First-principles data

| Compound | System | Functional | Remark | Average displacement of the anions with respect to the cations [Å] | Path-averaged effective charge of an anion [e] |
|---|---|---|---|---|---|
| wurtzite AlN alloyed with Zn and Zr at 8.33% and 8.33% of the cation sites, respectively | (0001) epitaxial film, biaxial strain of +1%, alloy modelled by one Al40Zn4Zr4N48 SQS, spatially uniform P reversal passing through hexagonal BN-like layers | r2SCAN+rVV10 | - | 1.101 | -3.00 |
| wurtzite Al0.67Sc0.33N:C,O (4.17% C and 4.17% O on an anion-site basis) | σ = 0, Al32Sc16C2N44O2 SQS (one configuration), homogeneous P reversal, wurtzite → h-BN-like → inverted wurtzite | r2SCAN+rVV10 | - | 0.989 | -3.02 |
| ZrO2:Ba (Pca2₁, 6.25% cation-site substitution, 3.12% of O sites vacant for charge balance) | uniform cation-plane-crossing switching path through Pbcm (oxygen crosses), (111) film, ε_biax = +2%, one quasirandom Zr30Ba2O62 cell | r2SCAN+rVV10 | the polar phase is strongly distorted | 0.808 | -2.02 |
| wurtzite Zn0.67Mg0.33O with Hf on 4.17% of the cation sites and compensating vacancies on 4.17% of the cation sites | stress-free, one quasi-random Zn28Mg16Hf2O48 cell, uniform polarization reversal through the layered hexagonal structure | r2SCAN+rVV10 | - | 0.954 | -1.99 |
| ZrO2 (polar orthorhombic, No. 29) doped with Y and W on 6.25% and 3.12% of the cation sites respectively | cell relaxed to zero stress, single Zr29Y2WO64 SQS, all units switched together through Pbcm, oxygen penetrating the cation planes | r2SCAN+rVV10 | - | 0.704 | -2.02 |
| HfO2:Sc (Pca2₁, 6.25% cation-site substitution, 1.56% of O sites vacant for charge balance) | biaxially strained (+1%) (001) film, single Hf30Sc2O63 SQS, coherent polarization reversal through the tetragonal structure | r2SCAN+rVV10 | the tetragonal structure is distorted | 0.527 | -1.91 |
| HfO2:Ti (Pca2₁, Ti on 6.25% of cation sites) | (111)-oriented film at -2% epitaxial strain, biaxial, one Hf30Ti2O64 special quasirandom structure, uniform switching in which polar layers become spacers and vice versa | r2SCAN+rVV10 | - | 0.602 | -1.96 |
| polar orthorhombic (Pca21) Hf0.5Zr0.5O2 | (011)-oriented film at -3% epitaxial strain, biaxial, one Hf16Zr16O64 special quasirandom structure, uniform switching in which polar layers become spacers and vice versa | r2SCAN+rVV10 | - | 0.597 | -2.00 |
| Al- and H-doped o-ZrO2 (Pca2₁), Al on 3.12% of cation sites and H on 1.56% of anion sites | zero external stress, single Zr31AlO63H SQS cell, concerted ferroelectric switching via tetragonal geometry | r2SCAN+rVV10 | - | 0.545 | -1.96 |
| Y- and H-doped o-HfO2 (Pca2₁), Y on 6.25% of cation sites and H on 3.12% of anion sites | cell relaxed to zero stress, single Hf30Y2O62H2 SQS, all units switched together through Pbcm, oxygen penetrating the cation planes | r2SCAN+rVV10 | - | 0.709 | -1.96 |
| ZrO2 (polar orthorhombic, No. 29) doped with Sr and Nb on 6.25% and 12.5% of the cation sites respectively | zero external stress, single Zr26Nb4Sr2O64 SQS cell, concerted ferroelectric switching via tetragonal geometry | r2SCAN+rVV10 | the tetragonal structure is distorted | 0.543 | -1.98 |
| wurtzite GaN with Mg on 12.5% of the cation sites and W on 4.17% of the cation sites | stress-free, one quasi-random Ga40Mg6W2N48 cell, uniform polarization reversal through the layered hexagonal structure | r2SCAN+rVV10 | - | 1.254 | -3.00 |
| polar orthorhombic (Pca21) ZrO2 with Al on 6.25% of the cation sites and Ta on 6.25% of the cation sites | (001) film at 0% biaxial strain, one quasi-random Zr28Al2Ta2O64 cell, uniform polarization reversal with the polar and spacer layers swapping roles | r2SCAN+rVV10 | - | 0.492 | -1.97 |
| Hf0.25Zr0.75O2:Si (Pca2₁, Si on 3.12% of cation sites) | fully relaxed at zero stress, one Zr24Hf7SiO64 special quasirandom structure, uniform switching path that exchanges the polar and spacer layers | r2SCAN+rVV10 | - | 0.516 | -1.95 |
| HfO2:Ti (Pca2₁, Ti on 12.5% of cation sites) | biaxially strained (0%) (001) film, single Hf28Ti4O64 SQS, coherent polarization reversal through the tetragonal structure | r2SCAN+rVV10 | - | 0.564 | -1.96 |
| HfO2:Be (Pca2₁, 3.12% cation-site substitution, 1.56% of O sites vacant for charge balance) | (111)-oriented film at 0% epitaxial strain, biaxial, one Hf31BeO63 special quasirandom structure, uniform switching in which polar layers become spacers and vice versa | r2SCAN+rVV10 | - | 0.504 | -1.99 |